DFT results

Compound  Space group  Case  Theory  Remark  Formation energy [eV/atom]
Au2 Mn1 Pt9  P4/mmm, #123  -  PET-OMat-S (machine-learned potential)  -  -0.1
Ge1 Li2 O3  Cmc2₁, #36  -  r2SCAN  doubtful: it includes the strain energy of another functional's geometry  -2.1
Pt2NbS6  C2/m  -  HSE06  doubtful: it includes the strain energy of another functional's geometry  -0.5
Cr2S3Se  P3m1  -  r²SCAN+rVV10  doubtful: it includes the strain energy of another functional's geometry  -0.6
Mo1 Pb1 Se4  P1̄, #2  -  r2SCAN  -  -0.4
Ge5 S8 Sn3  Cm, #8  Cm chemical order, 38% hetero-pairs  BLYP  doubtful: it includes the strain energy of another functional's geometry  -0.3
Ag3 C4 Cu1 N4 S4  P1, #1  -  PBEsol  -  0.2
Ca4 S5 Zn1  R3̄m, #166  -  PBEsol  -  -1.8